DFT results

| crystal | symmetry | system | theory | remark | result |
|---|---|---|---|---|---|
| In6WO12 | R-3 | +1.5% biaxial strain in the (11-20) plane, other dimensions held | HSE06 | doubtful: two programs disagree under PBEsol | strain energy per atom 6.097 meV/atom |
| trigonal Sn<sub>2</sub>WMoS<sub>8</sub> | P3m1, No. 156 | under uniaxial strain of -1.5% in the [1-100] direction | rev-vdW-DF2 | doubtful: the cells may differ in a second way, such as a distortion that only some of them made, so their differences needn't come from the stated change | strain energy per atom 2.074 meV/atom |
| D019 Fe<sub>3</sub>Ga | - | biaxially strained by +3% in the (0001) plane, cell otherwise fixed | CHGNet 0.3.0 (machine-learned potential) | - | strain energy per atom 15.25 meV/atom; ⟨σ<sub>∥</sub>⟩ (tension positive) 5.923 GPa |
| rhombohedral MgZn<sub>4</sub>Se<sub>2</sub>Te<sub>3</sub> | R3m, No. 160 | uniaxial ε_[11-20] = +2%, ε<sub>⊥</sub> = 0 | MACE-MPA-0 (machine-learned potential) | - | strain energy per atom 2.568 meV/atom; uniaxial stress σ (positive in tension) 1.432 GPa |
| monoclinic InGaPAs | Cm, No. 8 | under uniaxial strain of +3% in the [001] direction | PBEsol | - | strain energy per atom 6.071 meV/atom; uniaxial stress σ (positive in tension) 2.742 GPa |
| MnPt3Ni4 | P4/mmm | +1% biaxial strain in the (001) plane | PET-OMat-S (machine-learned potential) | not the ground state | strain energy per atom 1.696 meV/atom; ⟨σ<sub>∥</sub>⟩ (tension positive) 2.021 GPa |
| trigonal diiron silicide (Fe<sub>2</sub>Si) | P-3m1, No. 164 | +1% isotropic strain within the (0001) plane | LDA | - | strain energy per atom 3.509 meV/atom; ⟨σ<sub>∥</sub>⟩ (tension positive) 5.541 GPa |
| Pb5MgSe3Te3 | P3m1 | -1.5% biaxial strain in the (11-20) plane | PET-OMat-S (machine-learned potential) | - | strain energy per atom 2.792 meV/atom; ⟨σ<sub>∥</sub>⟩ (tension positive) -0.988 GPa |
| HfCoNiSi2 | Cccm | +1.2% biaxial strain in the (001) plane | MACE-MPA-0 (machine-learned potential) | - | strain energy per atom 3.906 meV/atom; ⟨σ<sub>∥</sub>⟩ (tension positive) 3.791 GPa |
| tetragonal Hg<sub>5</sub>S<sub>2</sub>Te<sub>3</sub> | I-4m2, No. 119 | applied [001]–[110] shear of +3.38% | PBEsol | - | strain energy per atom 1.760 meV/atom; tangential stress 0.550 GPa |
| C5H8F4N2O | C2/c | -0.75% biaxial strain in the (001) plane | r2SCAN+rVV10 | - | strain energy per atom 0.080 meV/atom; ⟨σ<sub>∥</sub>⟩ (tension positive) -0.231 GPa |
| triclinic Fe<sub>3</sub>As<sub>2</sub>O<sub>8</sub> | P-1, No. 2 | -1% isotropic strain within the (001) plane | PET-OMat-S (machine-learned potential) | - | strain energy per atom 1.153 meV/atom; ⟨σ<sub>∥</sub>⟩ (tension positive) -1.267 GPa |
| trigonal In<sub>4</sub>Al<sub>2</sub>P<sub>5</sub>As | P3m1, No. 156 | -1.6% isotropic strain within the (0001) plane | PET-OMAD-S (machine-learned potential) | - | strain energy per atom 5.556 meV/atom; ⟨σ<sub>∥</sub>⟩ (tension positive) -2.324 GPa |
| orthorhombic Rb<sub>2</sub>SiSb<sub>2</sub> | Ibam, No. 72 | -0.5% isotropic strain within the (010) plane | r2SCAN | - | strain energy per atom 0.296 meV/atom; ⟨σ<sub>∥</sub>⟩ (tension positive) -0.239 GPa |
| β-mercuric sulfide | F-43m, No. 216 | uniaxial ε_[111] = -3.6%, ε<sub>⊥</sub> = 0 | PBEsol | - | strain energy per atom 9.801 meV/atom; uniaxial stress σ (positive in tension) -3.352 GPa |
| orthorhombic RuCu<sub>3</sub>Al<sub>8</sub> | C222, No. 21 | +2.4% isotropic strain within the (010) plane | r2SCAN | doubtful | strain energy per atom 7.248 meV/atom |